With r2SCAN, we obtain for hexagonal Pt2Si(10-10) [No. 189] (t_film = 5.6 Å) an electronic DOS in a window of about ±0.2 eV centered on the Fermi energy of 0.377 states/eV per atom.

Calculations on hexagonal CoW [No. 187] with PBE yield an electronic DOS in a window of about ±0.2 eV centered on the Fermi energy of 1.011 states/eV per atom, a spin polarisation in the vicinity of the Fermi level of -16.76 % and a largest atomic spin magnetic moment of 0.599 μB.

With BLYP+U, we obtain for tetragonal CuO [No. 131] an electronic DOS in a window of about ±0.2 eV centered on the Fermi energy of 0.501 states/eV per atom and an average band velocity magnitude at EF of 3.377 10⁵ m/s.

Calculations on rhombohedral TaHfC2(11-20) [No. 166] (t_film = 9.6 Å) with PBE yield an electronic DOS in a window of about ±0.2 eV centered on the Fermi energy of 0.360 states/eV per atom.

With PBE, we obtain for hcp Cd(10-11) (t_film = 14.3 Å) (remark: doubtful: the cells may differ in a second way, such as a distortion that only some of them made, so their differences needn't come from the stated change) an electronic DOS in a window of about ±0.2 eV centered on the Fermi energy of 0.315 states/eV per atom.

With PBE+D3(BJ), we obtain for hexagonal close-packed Zn(0001) (t_film = 9.8 Å) an electronic DOS in a window of about ±0.2 eV centered on the Fermi energy of 0.206 states/eV per atom.

With rev-vdW-DF2, we obtain for hcp Hf(10-10) (t_film = 5.5 Å) an electronic DOS in a window of about ±0.2 eV centered on the Fermi energy of 1.509 states/eV per atom.

Calculations on orthorhombic Ag2La(110) [No. 74] (t_film = 4.0 Å) with PBEsol yield an electronic DOS in a window of about ±0.2 eV centered on the Fermi energy of 0.814 states/eV per atom.

Calculations on rock-salt TiC [No. 225] with PBE yield an electronic DOS in a window of about ±0.2 eV centered on the Fermi energy of 0.150 states/eV per atom.

With SCAN, we obtain for L12-ordered CuAu3(111) (t_film = 6.9 Å) an electronic DOS in a window of about ±0.2 eV centered on the Fermi energy of 0.403 states/eV per atom.

With PBE, we obtain for orthorhombic Ni2GeSi(100) [No. 31] (t_film = 10.1 Å) an electronic DOS in a window of about ±0.2 eV centered on the Fermi energy of 0.381 states/eV per atom.

Calculations on the (110) surface of MnCoPdNi [Pmm2] (8.5 Å film) with PBEsol yield an electronic DOS in a window of about ±0.2 eV centered on the Fermi energy of 0.977 states/eV per atom, a spin polarisation in the vicinity of the Fermi level of -52.60 % and a largest atomic spin magnetic moment of 3.744 μB.

With PBEsol, we obtain for the (001) surface of WCoB [Pnma] (6.6 Å film) an electronic DOS in a window of about ±0.2 eV centered on the Fermi energy of 0.887 states/eV per atom.

Calculations on the (10-10) surface of CuZn [R-3m] (4.5 Å film) with WC (remark: doubtful) yield an electronic DOS in a window of about ±0.2 eV centered on the Fermi energy of 0.361 states/eV per atom.

Calculations on monoclinic Mo2W(010) [No. 12] (t_film = 6.6 Å) with r2SCAN yield an electronic DOS in a window of about ±0.2 eV centered on the Fermi energy of 0.898 states/eV per atom.

With r2SCAN+rVV10, we obtain for orthorhombic NiTiSi2 [No. 31] an electronic DOS in a window of about ±0.2 eV centered on the Fermi energy of 0.317 states/eV per atom.

With PBE, we obtain for monoclinic Ni3PdGeSi(010) [No. 11] (t_film = 5.6 Å) an electronic DOS in a window of about ±0.2 eV centered on the Fermi energy of 0.623 states/eV per atom.

With PBE, we obtain for trigonal NiFe2 [No. 164] an electronic DOS in a window of about ±0.2 eV centered on the Fermi energy of 1.220 states/eV per atom, an average band velocity magnitude at EF of 2.674 10⁵ m/s, a spin polarisation in the vicinity of the Fermi level of -67.79 % and a largest atomic spin magnetic moment of 2.545 μB.

Calculations on tetragonal Al2Co(001) [No. 139] (t_film = 8.3 Å) with r2SCAN yield an electronic DOS in a window of about ±0.2 eV centered on the Fermi energy of 1.022 states/eV per atom.

With WC, we obtain for the (001) surface of NiSbSe [P213] (12.1 Å film) an electronic DOS in a window of about ±0.2 eV centered on the Fermi energy of 0.466 states/eV per atom.

Calculations on WC-type NbN(11-20) (t_film = 4.4 Å) with r2SCAN yield an electronic DOS in a window of about ±0.2 eV centered on the Fermi energy of 0.754 states/eV per atom.

Calculations on orthorhombic Co2MoNb3 [No. 42] with PBE yield an electronic DOS in a window of about ±0.2 eV centered on the Fermi energy of 0.939 states/eV per atom.

Calculations on orthorhombic GaPtCa(010) [No. 62] (t_film = 4.4 Å) with r2SCAN (remark: doubtful) yield an electronic DOS in a window of about ±0.2 eV centered on the Fermi energy of 0.363 states/eV per atom.

With PBEsol, we obtain for a (10-10) film of TaN (about 8 Å thick, with Mo for the outermost Ta) an electronic DOS in a window of about ±0.2 eV centered on the Fermi energy of 0.593 states/eV per atom, a spin polarisation in the vicinity of the Fermi level of -9.74 % and a largest atomic spin magnetic moment of 0.341 μB.

Calculations on trigonal PtSTe [No. 156] with PBE+rVV10L yield an electronic DOS in a window of about ±0.2 eV centered on the Fermi energy of 0.267 states/eV per atom and an average band velocity magnitude at EF of 4.916 10⁵ m/s.

Calculations on orthorhombic CoMoTi(010) [No. 46] (t_film = 11.7 Å) with r2SCAN yield an electronic DOS in a window of about ±0.2 eV centered on the Fermi energy of 1.100 states/eV per atom.

With PBEsol, we obtain for trigonal AlBNSb [No. 156] an electronic DOS in a window of about ±0.2 eV centered on the Fermi energy of 0.106 states/eV per atom.

Calculations on bcc Cr(110) (t_film = 10.1 Å) with RPBE (remark: doubtful) yield an electronic DOS in a window of about ±0.2 eV centered on the Fermi energy of 0.955 states/eV per atom.

Calculations on tetragonal VTaC2(110) [No. 123] (t_film = 4.3 Å) with r2SCAN yield an electronic DOS in a window of about ±0.2 eV centered on the Fermi energy of 0.461 states/eV per atom.

With LDA, we obtain for trigonal VSc2N3(10-10) [No. 164] (t_film = 10.5 Å) an electronic DOS in a window of about ±0.2 eV centered on the Fermi energy of 0.394 states/eV per atom.

Calculations on rhombohedral CuAl(10-10) [No. 166] (t_film = 4.8 Å) with PBE yield an electronic DOS in a window of about ±0.2 eV centered on the Fermi energy of 0.386 states/eV per atom.

With rev-vdW-DF2, we obtain for orthorhombic ZrHfN2(001) [No. 59] (t_film = 16.5 Å) an electronic DOS in a window of about ±0.2 eV centered on the Fermi energy of 0.332 states/eV per atom.